Simulation summary

At the r2SCAN+rVV10 level, C14H15N5O6 [Pc] shows an electron density of states mass of 3.8 m_e, an effective density of conduction states at 300 K of 1.8e+20 per cm³, a distance to the next conduction band of 0.12 eV, a hole mass of 18 m_e, a hole density of states mass of 9.4 m_e and an effective density of valence states at 300 K of 7.2e+20 per cm³.
According to r²SCAN, ordered LiCd$_{0.5}$Zn$_{0.5}$P [No. 160] has a field gradient Vzz (Cd) of 0.177 ×10²¹ V/m², a field gradient's asymmetry (Cd) of 0.00, a field gradient Vzz (Zn) of -1.15 ×10²¹ V/m², a field gradient's asymmetry (Zn) of 0.00, a quadrupole coupling size (Zn) of 3.40 MHz and a highest NQR line (Zn) of 1.02 MHz.
According to r²SCAN, Pd$_2$TiAl [No. 123] has a plasma frequency of 4.75 eV, a rms Fermi velocity of 5.16 ×10⁵ m/s, a resistivity times mean free path of 11.9 ×10⁻¹⁶ Ω m², a lowest plasma frequency of 4.48 eV, a highest plasma frequency of 4.88 eV and a resistivity times mean free path along best axis of 10.6 ×10⁻¹⁶ Ω m².
At the HSE06 level, Na$_2$YCl$_5$ [No. 63] shows a calculated least direct gap of 6.03 eV and a calculated band gap with spin-orbit coupling of 5.95 eV.
According to HSE06, half-Heusler TiNiPb has a calculated least direct gap of 1.49 eV, a calculated band gap with spin-orbit coupling of 0.44 eV and a calculated least direct gap with spin-orbit coupling of 1.21 eV.
At the r²SCAN level, ScHf2Ni2 [P4/mbm] shows a mean Bader charge (Sc) of 1.23 e, a mean Bader charge (Hf) of 1.14 e and a mean Bader charge (Ni) of -1.76 e.
At the r²SCAN level, Mg$_6$IrPd$_5$ [No. 65] shows an absorption of a small sphere in water (400 to 700 nm) of 25 μm²/μm³ and an absorption of a small sphere in water (700 to 1350 nm) of 5.2 μm²/μm³.
At the r2SCAN+U+rVV10 level, Rb$_3$Na$_3$MnBr$_8$ [No. 166] shows a calculated least direct gap of 3.88 eV.
At the r2SCAN+rVV10 level, Ba2Cu2As3 [Cmcm] shows a mean interband ε2 from 800 to 2500 nm of 11.
At the r²SCAN level, YSc$_2$AgC [No. 123] shows a shear modulus of 58.7 GPa, a Young's modulus of 145 GPa, a Poisson ratio of 0.24, a density of 4.96 g/cm³, a hydrostatic bulk modulus of 92.2 GPa and a universal anisotropy index of 0.21.
At the r2SCAN+rVV10 level, Na2PaSnSe4 [P2/m] shows a field gradient Vzz (Sn) of 1.73 ×10²¹ V/m² and a field gradient's asymmetry (Sn) of 0.28.
According to r²SCAN, Sc$_3$CoAl$_3$Ge$_2$ [No. 189] has a quadrupole coupling size (Co) of 20.8 MHz, a highest NQR line (Co) of 4.45 MHz, a field gradient Vzz (Al) of -2.39 ×10²¹ V/m², a field gradient's asymmetry (Al) of 0.30, a quadrupole coupling size (Al) of 8.47 MHz and a highest NQR line (Al) of 2.50 MHz.
At the r2SCAN+U level, BaCaWF$_7$ [No. 14] shows an energy above hull of 67 meV/atom and a density of 5.40 g/cm³.
At the r2SCAN+rVV10 level, InPSe2S2 [No. 5] shows an elastic constant (C46) of -1.0 GPa.
According to r2SCAN+U, BaW$_6$O$_{18}$ [No. 183] has a calculated band gap of 0.00 eV.
According to HSE06, Ca$_7$MnN$_6$ [No. 60] has a calculated least direct gap of 1.37 eV.
At the r²SCAN level, TiSbS$_2$ [No. 166] shows a mean Bader basin volume (Ti) of 9.0 Å³, a mean Bader basin volume (Sb) of 28.4 Å³ and a mean Bader basin volume (S) of 23.2 Å³.
At the r2SCAN+rVV10 shifted to the HSE06 gap level, C$_{16}$H$_{10}$CdN$_4$O$_4$S$_2$ [No. 2] shows a refractive index at long wavelengths of 1.91, an electronic permittivity of 3.66, a refractive index at 589 nm of 2.00, a birefringence at long wavelengths of 0.543, a birefringence at 589 nm of 0.649 and a Abbe number of 14.
According to r²SCAN, CaY$_2$Ag$_2$ [No. 127] has a plasma frequency of 2.54 eV, a rms Fermi velocity of 2.50 ×10⁵ m/s, a resistivity times mean free path of 21.0 ×10⁻¹⁶ Ω m², a lowest plasma frequency of 2.50 eV, a highest plasma frequency of 2.63 eV and a resistivity times mean free path along best axis of 20.5 ×10⁻¹⁶ Ω m².
According to r2SCAN+rVV10, Fr$_2$Ag$_2$TiSe$_4$ [No. 21] has a field gradient Vzz (Se) of 9.04 ×10²¹ V/m² and a field gradient's asymmetry (Se) of 0.71.
According to r²SCAN, ZrRh$_5$Zn$_2$ [No. 139] has a mean Bader charge (Zr) of 1.77 e, a mean Bader charge (Rh) of -0.52 e and a mean Bader charge (Zn) of 0.41 e.
At the r2SCAN+rVV10 level, Rb4NaTl3I8 [R-3m] shows a calculated band gap with spin-orbit coupling of 3.19 eV.
According to r2SCAN+rVV10, Sr$_3$GeS$_4$ [No. 25] has a calculated band gap of 1.45 eV.
At the r²SCAN level, Ca$_2$Rh$_3$As$_2$ [No. 12] shows a shear modulus of 36.5 GPa, a Young's modulus of 94.9 GPa, a Poisson ratio of 0.30, a density of 6.88 g/cm³, a hydrostatic bulk modulus of 78.2 GPa and a universal anisotropy index of 0.78.